* AlBrI$_{2}$* → AlI$_{2}$* + Br* step on the Al-terminated γ-TiAl(110) slab: RPBE//rev-vdW-DF2 (remark: this method puts whole depositions too far uphill) energy change of the surface reaction, each species adsorbed on its own -0.06 eV
* unpassivated, adsorbate-free p(2x2) Si$_{0.5}$Ge$_{0.5}$(100) with buckled surface dimers, reaction AsH3 → AsH2* + H*, 1.22 nm² supercell: rev-vdW-DF2//r2SCAN+rVV10 (remark: not checked against measurements; one random arrangement of the alloy) reaction energy to the adsorbed products, relative to the separated reactants -1.47 eV
* N$_{2}$H$_{4}$* dissociation to 2 NH$_{2}$* on Rh(111) pre-covered with 4.0 Cl atoms/nm², surface cell area 1.01 nm²: rev-vdW-DF2 (remark: not checked against measurements) energy change of the surface reaction, each species adsorbed on its own -1.03 eV
* amorphous SiO2 with 4.1 Si-CH3 per nm², etch step (*O)3Si(CH3) + HF(g) → (*O)2SiF(CH3) + *OH (HF breaking the Si-O back bond), at the Si that starts bonded to O at 1.61, O at 1.64, O at 1.66 and C at 1.84 Å, whose 1.66 Å bond breaks, 1.45 nm² cell: HSE06-D3(BJ)//r2SCAN+rVV10 with a CCSD(T) cluster correction (remark: not checked against measurements; may include the release of crowding strain; one patch of a glass that a learned potential made; one site of one small amorphous model) E(product) − E(separated reactants) -1.56 eV
* reaction SiF* → F* + Si* on Si-terminated MnP-type RhSi(011) (axes b < a < c): rev-vdW-DF2 (remark: not checked against measurements) energy change of the surface reaction, each species adsorbed on its own -0.32 eV
* dissociation of adsorbed CH$_{3}$CH into CH$_{2}$CH* and H* on Si-terminated Mo$_{5}$Si$_{3}$(110): RPBE//rev-vdW-DF2 (remark: not checked against measurements) energy change of the surface reaction, each species adsorbed on its own 0.19 eV
* CHCO* → CHC* + O* on Ni(111): optB88-vdW//rev-vdW-DF2 (remark: not checked against measurements) energy change of the surface reaction, each species adsorbed on its own -0.12 eV
* Ru(0001) with 4.0 F per nm² on its terrace, etch step *RuF + *F → RuF2(g) (the Ru is an adatom, and takes F from the terrace), 1.01 nm² cell: r2SCAN+rVV10 (remark: not checked against measurements; the open-shell product is less sure) net reaction energy after product desorption 4.05 eV, reaction energy of the product desorption step 3.72 eV, product desorption energy from the most stable adsorption geometry found 3.95 eV
* the reaction Ta(N(CH3)2)(NH2)* → Ta(N(CH3)2)* + NH2* on N-terminated ε-TaN(10-11): rev-vdW-DF2 (remark: this method puts whole depositions too far uphill) energy change of the surface reaction, each species adsorbed on its own -0.02 eV
* pristine (100) surface of TiN, reaction HexSH → C6H13S* + H* (by S-H scission, on the surface's metal atoms; HexSH = hexanethiol), 1.16 nm² supercell: r2SCAN+rVV10 (remark: not checked against measurements) energy change from isolated reactants to adsorbed products, surface annealed -1.74 eV
* amorphous Ta2O5 with 4.7 OH per nm², reaction [C2H3O2]H* + Ru(EtCp)2 → [C2H3O2]Ru(EtCp)* + EtCpH (Ru(EtCp)2 = bis(ethylcyclopentadienyl)ruthenium) at a full inhibitor layer of acetic acid (bound by AcOH + OH* → C2H3O2* + H2O; 3.9 per nm²), less one molecule per cell,, 1.27 nm² cell: optB88-vdW//r2SCAN+rVV10 (remark: not checked against measurements; one patch of a glass that a learned potential made; the slab has a lower form) reaction energy to the adsorbed products, relative to the separated reactants -0.56 eV, overall energy change of reaction from isolated reactants to isolated products 0.58 eV
* amorphous Si2N2O, reaction Si-N + HBr → Si-Br + H-N of one molecule with one Si-N bond, at one 1.72 Å bond picked for a low transition state, with the attacked Si bonded to 1 O and 3 N, and the leaving N to 3 Si at angles of 87° and 122° to the bond: PBE0-D3(BJ) on r2SCAN+rVV10 geometries (remark: the same calculation in r2SCAN+rVV10 missed its lab check on reaction energies; a learned potential made the glass; the attacked bond doesn't fully break) reaction energy relative to the gas-phase molecule and the pristine glass (negative = exothermic) 0.15 eV
* amorphous Si3N4 with 4.3 NH2 and 4.3 NH per nm², reaction [C2H3O2]* + MoOF4 → F* + [C2H3O2]MoOF3 at a full inhibitor layer of acetic acid (bound by AcOH + NH2* → C2H3O2* + NH3; 4.3 per nm²), 1.16 nm² cell: r2SCAN+rVV10 (remark: not checked against measurements; its edge-sharing tetrahedra may be unusually reactive; its electronic state is in doubt; one patch of a glass that a learned potential made; the by-product is still bonded; the slab has a lower form) ΔE (separated reactants → intermediate with by-product still attached) 0.54 eV
* non-crystalline SiOCN with 11 atom % H (represented by Si$_{40}$O$_{40}$N$_{18}$C$_{10}$H$_{14}$), reaction Si-O + H2O → Si-OH + H-O of one molecule with one Si-O bond, local environment of one typical 1.66 Å bond: 2 O, 1 N and 1 C around the attacked Si, 2 Si around the departing O, with a 120° bond angle at the latter: r2SCAN on r2SCAN+rVV10 geometries (remark: the same calculation in r2SCAN+rVV10 missed its lab check on reaction energies; the glass is a bond-switching model; the attacked bond doesn't fully break) reaction energy relative to the gas-phase molecule and the pristine glass (negative = exothermic) 1.19 eV
* W (110), bare, reaction MoF6 → MoF6* (between the inhibitors) at a full inhibitor layer of pyridine (bound by pyridine → C5H4N* + ½ H2; 4.7 per nm²), less one molecule per cell,, 1.48 nm² supercell: rev-vdW-DF2//r2SCAN+rVV10 (remark: not checked against measurements; other bonds change too; the inhibitors move aside, over an unknown barrier) reaction energy to the adsorbed products, relative to the separated reactants -2.48 eV
* splitting of chemisorbed SiBrCl$_{3}$ into adsorbed SiBrCl$_{2}$ and a chlorine adatom on Si-terminated WSi$_{2}$(112) with the tetragonal structure: rev-vdW-DF2 (remark: not checked against measurements) energy change of the surface reaction, each species adsorbed on its own -1.55 eV
* P2(ads) → 2 P(ads) on Ir(211): r2SCAN+rVV10//rev-vdW-DF2 (remark: not checked against measurements; a pose with a barely broken bond is lower) energy change of the surface reaction, each species adsorbed on its own -1.64 eV
* SiIN(C(CH$_{3}$)(NCH$_{3}$))(CH$_{3}$)* → Me-amd* + SiI* on Si-terminated IrSi(011) (b < a < c), Me-amd: N,N'-dimethylacetamidinate: RPBE//rev-vdW-DF2 (remark: not checked against measurements; an adsorbate has partly split) energy change of the surface reaction, each species adsorbed on its own 0.30 eV
* decomposition of surface-bound HCOOH to surface-bound COOH and H on Mo(110) with 2.7 coadsorbed CH$_{2}$CHCH$_{2}$ per nm², surface cell area 1.12 nm²: optB88-vdW//rev-vdW-DF2 (remark: not checked against measurements) energy change of the surface reaction, each species adsorbed on its own -0.66 eV
* Co(0001) with 1.2×10¹⁴ cm⁻² Cl adsorbed on the terrace, etch step *Co + *Cl → CoCl(g) (the Co is an adatom, and takes Cl from the terrace), 0.84 nm² surface cell: r2SCAN+rVV10 (remark: not checked against measurements) ΔE$_{rxn}$ (to adsorbed products) 0.16 eV
* a-TiO$_{2}$ slab with 4.1 surface OH per nm², reaction O-H* + Ru(EtCp)2 → O-Ru(EtCp)* + EtCpH (Ru(EtCp)2 = bis(ethylcyclopentadienyl)ruthenium) at a full inhibitor layer of acetic acid (bound by AcOH + OH* → C2H3O2* + H2O; 4.1 per nm²), less one molecule per cell,, 1.46 nm² supercell: HSE06-D3(BJ)//r2SCAN+rVV10 (remark: not checked against measurements; one patch of a glass that a learned potential made; the separated products may be too high) overall energy change of reaction from isolated reactants to isolated products 1.75 eV
* silicon-rich a-SiN:H ([H] = 13 at.%, cell composition Si$_{52}$N$_{56}$H$_{16}$), reaction Si-Si + HF → Si-F + H-Si of one molecule with one Si-Si bond, at one representative 2.33 Å bond, attacked Si coordinated to 3 N and 1 Si, leaving Si coordinated to 2 N and 2 Si at 102°, 111° and 134° to that bond: r2SCAN on r2SCAN+rVV10 geometries (remark: the same calculation in r2SCAN+rVV10 missed its lab check on reaction energies; the glass is a bond-switching model) reaction energy relative to the gas-phase molecule and the pristine glass (negative = exothermic) -1.04 eV
* dissociation of adsorbed SiF$_{2}$I into SiFI* and F* on Si-terminated NbSi$_{2}$(10$\bar{1}$2): optB88-vdW//rev-vdW-DF2 (remark: not checked against measurements) energy change of the surface reaction, each species adsorbed on its own 0.38 eV
* CH$_{2}$CC* dissociation into CHCC* and H* on the Si-terminated C49-TiSi$_{2}$(021) surface (a < c < b): r2SCAN+rVV10//rev-vdW-DF2 (remark: not checked against measurements) energy change of the surface reaction, each species adsorbed on its own -0.24 eV